Formula; Space group; System; Method; Remark; Formation enthalpy [eV]
tetragonal Zr9S2; #141; neutral Zr-site vacancy, Wyck. 16h, x/a = 0, y/b = 0.1, z/c = 0.3, Zr-rich chemical potentials; r2SCAN meta-GGA; -; 2.19
paraelectric tin thiohypodiphosphate; -; neutral P-site vacancy, P-rich conditions; r2SCAN meta-GGA; Another defect let the crystal relax to a form that is 5 meV per atom lower, so the crystal is unstable at 0 K, and these numbers are for the undistorted form; 2.18